DFT (r2SCAN) gives Cl substituting for Si at the Σ9 (221)[1-10] symmetric tilt grain boundary in fluorite CoSi2 (boundary loaded with 0.79 solute atoms per nm²) (remark: not checked against measurements) a segregation energy relative to the equivalent site in bulk CoSi2 (negative if bound), most stable site of -1.11 eV.